Q: What does r²SCAN+rVV10 give for a film of CaNb2O4(010) on TiS2(0001)?
A: The work of separation per unit area is 1.42 J/m2, the minimum interfacial distance is 2.72 Å and the interface dipole potential is -3.51 eV.

Q: What does r²SCAN+rVV10 give for Fm-3m Cu(100) on R-3 ZnTiO3(10-14), fit 2 (remark: this method failed a lab check: work of separation)?
A: The work of separation per unit area is 1.26 J/m2.

Q: What does r²SCAN+rVV10 give for a film of Re(10-11) on Sr2Sn(100) (remark: this method failed a lab check: work of separation)?
A: The work of separation per unit area is 1.85 J/m2.

Q: What does r²SCAN+rVV10 give for Na(110) on a TaN-terminated Ta2N(11−21) (ε-Fe2N type) substrate?
A: The interface separation energy is 1.10 J/m2, the metal–substrate work of adhesion W_a (not exceeding 2σ_metal) is 0.526 J/m2, the contact angle is 0 ° and the metal–substrate distance is 2.62 Å.